DFT results

Calculations on triclinic Al3Sc2CuO8 [P1] with PBEsol yield a calculated direct gap E_g,dir of 2.125 eV.
With GFN1-xTB (tight binding), we obtain for 3C-silicon carbide [F-43m] (+2% uniaxial strain parallel to [001]) a calculated direct gap E_g,dir of 3.813 eV. Experiment gives unstrained SiC (cubic, F-43m) a smallest direct gap of 6.0 eV (300 K).
Calculations on rhombohedral NiCoRu2Si8 [R3m] with PET-OMat-S (machine-learned potential) yield a cell volume per atom of 14.2 Å^3/atom.
With PBEsol, we obtain for SnMgSi2O6 [C2/c] a cell volume per atom of 13.3 Å^3/atom.